Q: What does DFT-HSE06 give for LuBiO4 (#15)?
A: The lattice constant a is 7.194 Å, the lattice constant b is 11.01 Å, the lattice constant c is 5.188 Å, the density is 9.758 g/cm³, the mean distance to the nearest neighbour is 2.058 Å and the β of the conventional cell is 132.1 °.

Task: estimate the DFT-PBEsol result for CoZnSnO4 (#74).
Answer: lattice constant a 5.844 Å, lattice constant b 6.259 Å and lattice constant c 8.713 Å

Q: What does DFT-HSE06 give for Na_{K} in KAcCl4 (#123) (25% Na substitution)?
A: The lattice constant a is 4.985 Å, the lattice constant c is 7.333 Å, the mean distance from the doped site to its 8 nearest neighbours is 3.126 Å and the change in volume per atom is -2.141 %.

Task: estimate the DFT-r2SCAN result for Ta_{Ge} in stannite Cu2HgGeS4 (1/4 substitution).
Answer: lattice constant a 5.561 Å, lattice constant c 10.44 Å, mean distance from the doped site to its 4 nearest neighbours 2.306 Å and change in volume per atom 1.362 %